We ran HSE06 hybrid DFT on NbBiEu2O6 in #12 and found that its calculated Eg^dir is 1.32 eV.

When CdSeO3 (cadmium selenite) in #14 is calculated with HSE06 hybrid DFT, the calculated Eg^dir is 5.14 eV and the calculated SOC-corrected band gap is 5.14 eV.

When C13H16ClCuN3O3 in #2 is calculated with HSE06 hybrid DFT, the calculated Eg^dir is 3.12 eV.

We ran HSE06 hybrid DFT on C9H7AgN2 in P21 and found that its calculated Eg^dir is 3.78 eV and its calculated SOC-corrected band gap is 3.78 eV.

When Bi4Au3Nd3 in #220 is calculated with HSE06 hybrid DFT (remark: 4f levels left out), the calculated Eg^dir is 0.81 eV.

We ran HSE06 hybrid DFT on NpMgRbBr6 in #163 and found that its calculated Eg^dir is 3.89 eV.

When NiBiAgF6 in #163 is calculated with HSE06 hybrid DFT, the calculated Eg^dir is 4.62 eV and the calculated SOC-corrected band gap is 4.03 eV.

When AgAsOSe in #4 is calculated with HSE06 hybrid DFT, the calculated Eg^dir is 2.11 eV and the calculated SOC-corrected band gap is 2.09 eV.